Crystal; Space group; Case; Method; Remark; Result; experimental value
Cd2PtO4; Pbam; -; hybrid DFT (HSE06); -; computed band gap 2.05 eV; -
LaNi2ZnAl4; Immm; -; DFT (r2SCAN); -; "electrons per atom (filled shells, Zn 3d) 9.9; band centre from the Fermi level (filled shells, Zn 3d) -7.40 eV; electrons per atom (filled shells, Al 3p) 2.4; band centre from the Fermi level (filled shells, Al 3p) -3.23 eV"; -
Mg2ZnSb2; P3m1; -; hybrid DFT (HSE06); -; computed band gap 0.25 eV; -
RuCu2Al3; P4/mmm; -; DFT (r2SCAN); -; "states at the Fermi level per eV per atom of its element (Ru 4d) 0.17; states at the Fermi level per eV per atom of its element (Cu 3d) 0.052; states at the Fermi level per eV per atom of its element (Al 3p) 0.15"; -
Mn3FeIr12; P4/mmm; 193Ir Mössbauer resonance; DFT (r2SCAN); -; mean isomer shift against Ir metal 0.43 mm/s; -
K3Bi5Cu2S10; Pnnm; -; r2SCAN+rVV10; -; "band centre from the valence band top (filled shells, Cu 3d) -1.52 eV; electrons per atom (filled shells, S 3p) 4.8; band centre from the valence band top (filled shells, S 3p) -2.96 eV"; -
Tm6FeSb2; P-62m; -; r2SCAN+rVV10; 4f levels left out; states at Fermi level with spin-orbit coupling 0.58 per eV per atom; -
Ti8AlSn2; C2/m; -; DFT (r2SCAN); -; "electrons per atom (filled shells, Ti 3d) 2.9; band centre from the Fermi level (filled shells, Ti 3d) -1.33 eV; electrons per atom (filled shells, Al 3p) 2.7; band centre from the Fermi level (filled shells, Al 3p) -2.49 eV; electrons per atom (filled shells, Sn 5s) 1.4; band centre from the Fermi level (filled shells, Sn 5s) -8.19 eV"; -
La2NiRhZn4; Amm2; -; DFT (r2SCAN); -; formation energy -0.50 eV/atom; -
SrPdAsO6; P312; -; DFT (r2SCAN); -; "interband ε2 (0.5 eV) 7.6; interband ε2 (0.75 eV) 7.6; interband ε2 (1 eV) 4.2; interband ε2 (1.25 eV) 3.5; interband ε2 (1.5 eV) 1.7; interband ε2 (2 eV) 0.54"; -
CoFeAlS4; P4122; -; r2SCAN shifted to the HSE06 gap; -; "refractive index at long wavelengths 2.99; electronic permittivity 8.92; refractive index at 589 nm 3.76; birefringence at long wavelengths 0.095; birefringence at 589 nm 0.498; onset of direct absorption at 1 per μm 2.17 eV"; -
Mg3RhBi; Pm; -; DFT (r2SCAN); -; "interband ε2 (0.5 eV) 50; interband ε2 (0.75 eV) 43; interband ε2 (1 eV) 40; interband ε2 (1.25 eV) 29; interband ε2 (1.5 eV) 25; interband ε2 (2 eV) 19"; -
PdAg4Au4; I4/mmm; -; DFT (r2SCAN); -; "states at the Fermi level per eV per atom of its element (Pd 4d) 0.21; states at the Fermi level per eV per atom of its element (Ag 4d) 0.051; states at the Fermi level per eV per atom of its element (Au 5d) 0.075"; -
C6H13NO4; P2/c; -; hybrid DFT (HSE06); -; "computed least direct gap 5.07 eV; computed band gap with spin-orbit coupling 4.96 eV"; -
Sc2MgS; R3m; -; DFT (r2SCAN); -; states at the Fermi level 0.75 per eV per atom; -
BaPdZn3; Cmcm; -; DFT (r2SCAN); -; states at the Fermi level 0.35 per eV per atom; -
Mg3MnO2(BO3)2; C2/m; -; r2SCAN+U; -; "electrons per atom (filled shells, Mn 3d) 4.8; band centre from the valence band top (filled shells, Mn 3d) -4.37 eV; electrons per atom (filled shells, B 2p) 1.0; band centre from the valence band top (filled shells, B 2p) -4.82 eV; electrons per atom (filled shells, O 2p) 5.1; band centre from the valence band top (filled shells, O 2p) -3.22 eV"; -
Zr2Fe3Ge; P63/mmc; -; DFT (r2SCAN); -; "shear modulus 90.3 GPa; Young's modulus 222 GPa; Poisson ratio 0.23; density 7.75 g/cm³; hydrostatic bulk modulus 135 GPa; universal anisotropy index 0.25"; -
Ca2ZrTiAs4; P2/m; -; DFT (r2SCAN); -; resistivity times mean free path along worst axis 69.4 ×10⁻¹⁶ Ω m²; -
VCrB2; Amm2; -; DFT (r2SCAN); -; "states at the Fermi level per eV per atom of its element (V 3d) 0.94; states at the Fermi level per eV per atom of its element (Cr 3d) 1.05; states at the Fermi level per eV per atom of its element (B 2p) 0.085"; -
C22H20N2O18U2; P-1; -; r2SCAN with spin–orbit coupling; -; r2SCAN gap with the coupling 2.07 eV; -
LaInPo2; Amm2; -; r2SCAN+rVV10; -; "electron mass (along a) 0.098 m_e; electron mass (along b) 0.23 m_e; electron mass (along c) 1.6 m_e"; -
CN; Pnnm; -; DFT (r2SCAN); -; "field gradient Vzz (C) -2.09 ×10²¹ V/m²; field gradient's asymmetry (C) 0.53; field gradient Vzz (N) -14.2 ×10²¹ V/m²; field gradient's asymmetry (N) 0.02; quadrupole coupling size (N) 7.00 MHz; highest NQR line (N) 5.28 MHz"; -
Mn4FeRh5; P4/mmm; -; DFT (r2SCAN); -; "log moment slope with log volume 0.30; hydrostatic bulk modulus 188 GPa"; -
Ca3Cu4; Cmcm; -; DFT (r2SCAN); -; bulk modulus 51 GPa; -
MgTi3C; Pm-3m; -; DFT (r2SCAN); -; "shear modulus 106 GPa; Young's modulus 254 GPa; Poisson ratio 0.20; density 3.90 g/cm³; hydrostatic bulk modulus 140 GPa; universal anisotropy index 0.05"; -
Cu2AlBr8; P-1; -; r2SCAN+rVV10; -; volume 26.3 Å³/atom; -
Zr2Ir2BiSb; Pm; -; r2SCAN shifted to the HSE06 gap; -; "refractive index at 589 nm (at 8° from c) 4.67; refractive index at 589 nm (along b) 4.68; refractive index at 589 nm (nearly perpendicular to the bc plane) 4.69"; -
Mg2NiRh; P4/mmm; -; DFT (r2SCAN); -; "width of hyperbolic range 0.00 eV; mean interband ε2 from 800 to 2500 nm 32"; -
LaHoPdSe3; P21/m; -; hybrid DFT (HSE06); 4f levels left out; computed band gap 0.46 eV; -
BiPd2Te2; P63/mmc; -; r2SCAN+rVV10; -; computed band gap 0.00 eV; -
PbTe; Cmcm; -; r2SCAN+rVV10; -; density 8.23 g/cm³; PbTe (NaCl type, Fm-3m): density = 8.25 g/cm³ (X-ray density from lattice constant)